Calculated properties

crystal & space group & method & static index of refraction (electronic only) & high-frequency relative permittivity & real part of the complex refractive index at 589 nm & birefringence in the long-wavelength limit & birefringence at a wavelength of 589 nm & V-number \\
\hline
TlErMo2O8 & P-3m1 & r2SCAN shifted to the HSE06 gap & 1.89 & 3.58 & 1.94 & 0.040 & 0.040 & 27 \\